First-principles data

According to r2SCAN+rVV10 shifted to the HSE06 gap, O8 Pb1 Se2 Tl2 in No. 166 has a real part of the refractive index at 589 nm with the electric field perpendicular to c of 2.06 and a refractive index along the c axis at 589 nm of 2.10. At the r²SCAN level, Ag1 Ca1 Mg4 in No. 51 shows an electric field gradient Vzz at Ca of 1.42 ×10²¹ V/m², a Ca quadrupolar asymmetry parameter ηQ of 0.52, an abs(CQ) for Ca of 1.40 MHz, a highest pure quadrupole resonance frequency of calcium of 0.292 MHz, an electric field gradient Vzz at Ag of 2.10 ×10²¹ V/m² and an Ag quadrupolar asymmetry parameter ηQ of 0.84. At the r²SCAN level, O24 P6 Sb2 Ti3 in No. 146 shows a first-neighbor distance r(P–O) of 1.49 Å, a first-neighbor distance r(Ti–O) of 1.80 Å and a first-neighbor distance r(Sb–O) of 1.98 Å. At the r²SCAN level, Cu6 F11 O1 in No. 1 shows a valence band effective density of states Nv at room temperature of 3.3e+20 per cm³, an energy offset ΔE to the next same-spin valence band of 0.07 eV and an E_VBM − E_VBM(opposite spin) of 0.09 eV.